Calculated properties

HSE06 gives the (010) surface of InAl2N3 in Imm2 (14.6 Å film) an average nearest-neighbor distance of 1.899 Å, a vertical distance between the film's topmost and bottommost nuclei of 13.17 Å and a minimum interatomic distance of 1.795 Å. HSEsol predicts that a (100)-oriented surface of tetragonal VPd$_{7}$ in I4/mmm, no. 139 (film 7.7 angstroms in thickness) has a computed band-gap energy of 0.00 eV. HSE06 predicts that a (001)-oriented surface of orthorhombic Na$_{5}$InO$_{4}$ in Pmmn, no. 59 (film 10.9 angstroms in thickness) has a computed minimum direct band gap of 2.607 eV. r2SCAN predicts that Na2TaVSe4 in P-6m2 has a lattice parameter a of 3.507 Å, a cell parameter along the c axis of 14.75 Å, a theoretical density of 6.275 g/cc, an average nearest-neighbor distance of 2.658 Å and a minimum interatomic distance of 2.535 Å. N12 gives a (311)-oriented surface of L12 Fe$_{3}$Pt in Pm-3m, no. 221 (film 6.6 angstroms in thickness) a near-Fermi-level density of states (DOS, window half-width ≈ 0.2 eV) of 1.196 states/eV per atom, a degree of spin polarisation around E$_{F}$ of -73.81 % and a largest single-site spin moment (m$_{max}$) of 2.861 μB. optB88-vdW predicts that trigonal Ir$_{3}$RhAl$_{6}$ in P3m1, no. 156 has a near-Fermi-level density of states (DOS, window half-width ≈ 0.4 eV) of 0.470 states/eV per atom. HSE06 predicts that Br substituting for Te (site 1 of 3) in WMoSeTe3 in Pmm2 (1 in 12) has a computed width of the largest electronic gap close to E$_{F}$ of 0.550 eV and a computed ε(lowest unoccupied) − ε(highest occupied) of 0.000 eV. HSE06 gives monoclinic YScTa$_{2}$Ir$_{4}$Sb$_{2}$P$_{2}$ in Pm, no. 6 a ΔE$_{f}$ of -0.94 eV atom⁻¹.